According to DFT-r2SCAN, RbZn<sub>4</sub>SbAs<sub>2</sub> (space group P4mm) has a volume of 23.9 A^3/atom.

According to r²SCAN+rVV10, KPdPS<sub>4</sub> (space group P4<sub>2</sub>/mnm) has a formation energy per atom of -0.72 eV atom⁻¹.

At the r²SCAN+U level, La4Co3O10 (space group I4/mmm) shows a D<sub>calc</sub> of 7.12 g/cm^3, an energy relative to the most stable decomposition products of 24 meV per atom and a Fermi-level density of states of 0.06 per eV per atom.

At the DFT-r2SCAN level, NaFe<sub>2</sub>O<sub>2</sub>N (space group Cc) shows a net spin moment of 0.00 μB/atom.